First-principles data

Formula; System; Functional; Remark; Result
Q³ α-cristobalite SiO2(101) surface (4.9 SiOH nm⁻²); "band of the rock of CH3 bonded to Si (mixed with the antisymmetric Si-C stretch of CH3 bonded to Si; the 2nd highest in wavenumber of 3 such; 2 modes per cell) at the reacting site before the step O-SiMe3* + AlMe3 → O-AlMe2* + SiMe4 (earlier: SiMe3(NMe2) binds at O-H and loses NMe2 as HNMe2), 1.6 nm² cell"; r2SCAN+rVV10; such values missed their lab check in r2SCAN+rVV10; "harmonic wavenumber (intensity-weighted mean) 763 cm-1; harmonic wavenumber with D in place of H 622 cm-1"
clean Mo(110); band of the symmetric C-H stretch of CH2 bonded to C and three Mo (one mode per cell) at the reacting site before the step Et* → CH2=CH2* + H* (earlier: Et is adsorbed alone), 1.1 nm² cell; r2SCAN+rVV10; such values missed their lab check in r2SCAN+rVV10; "harmonic wavenumber 2660 cm-1; harmonic wavenumber with D in place of H 1934 cm-1"
OH-covered monoclinic HfO2(-111) (2.3 terminal OH nm⁻², 2.3 bridging OH nm⁻²); "band of the skeletal bend at C bonded to C and three F (mixed with the antisymmetric C-F stretch of CF bonded to C and two F; skeletal bend at C bonded to C and two O; the 2nd highest in wavenumber of 4 such; one mode per cell) at the reacting site after the step OH* + CF3COOH → O2CCF3* + H2O, 1.3 nm² cell"; rev-vdW-DF2; "such values missed their lab check in r2SCAN+rVV10; the product may have lower forms"; harmonic wavenumber 594 cm-1
Ge(110) surface with all other sites capped by H; band of the bend of GeH bonded to three Ge (4 modes per cell) at the reacting site after the step B2H6(g) → BH3* + BH3(g) (at two bonded surface atoms (bare Ge and bare Ge)), 1.4 nm² cell; rev-vdW-DF2; the product may have lower forms; harmonic wavenumber (intensity-weighted mean) 548 cm-1
Si(110) surface with all other sites capped by H; gain peak (mostly the symmetric C-H stretch of CH3 bonded to Si) in the infrared difference spectrum (after less before, reacting groups only, field normal to the surface, 20 cm-1 line width) of the step SiH3CH3(g) → SiH3* + CH3* (at two bonded surface atoms (bare Si and bare Si)), 1.3 nm² cell; r2SCAN+rVV10; the product may have lower forms; harmonic wavenumber 3016 cm-1
gallium nitride; Sn replacing Ga neighboring B replacing Ga, charge +1, C1 symmetry, local vibrational mode: the 6th highest of 7, in a phonon gap; r2SCAN meta-GGA; its lab check passed, but had no case like this; "harmonic wavenumber 450 cm-1; harmonic wavenumber (¹⁰B in place of ¹¹B at the defect's B) 454 cm-1"
β-Si3N4(0001) with 6.0 NH2 and 6.0 NH per nm²; band of the N-H stretch of weakly hydrogen-bonded NH bonded to two Si (2 modes per cell) at the reacting site before the step N-H* + SiCl4 → N-SiCl3* + HCl, 1.5 nm² cell; rev-vdW-DF2; such values missed their lab check in r2SCAN+rVV10; harmonic wavenumber (intensity-weighted mean) 3260 cm-1
2H-tungsten diselenide; P replacing Se neighboring N replacing Se, 2H polytype, at the measured lattice, charge 0, C1 symmetry, local vibrational mode: the 7th highest of 7, mostly of atoms other than the defect's N and P, in a phonon gap; r2SCAN meta-GGA; its lab check passed, but had no case like this; harmonic wavenumber 164 cm-1
hydroxylated α-Al2O3(0001) with a bridging OH density of 15.3 nm⁻²; band of the Hf-Cl stretch of Cl bonded to Hf (one mode per cell) at the reacting site before the step O-H* + (O)2HfCl2* → (O)3HfCl* + HCl (earlier: HfCl4 binds at O-H and loses Cl as HCl, then the grafted group loses Cl as HCl to another O-H), 1.4 nm² cell; rev-vdW-DF2; "such values missed their lab check in r2SCAN+rVV10; less sure, as it couples to atoms that were held"; harmonic wavenumber 320 cm-1
clean Rh(111); "band of the C-C stretch of CH bonded to two C and Rh (mixed with the bend of CH bonded to two C and Rh; the higher in wavenumber of 2 such; 2 modes per cell) at the reacting site before the step C5H5* + H* → CpH (earlier: CpH dissociates at a bond to H), 1.0 nm² cell"; DFT (PBEsol); such values missed their lab check in r2SCAN+rVV10; harmonic wavenumber (intensity-weighted mean) 1273 cm-1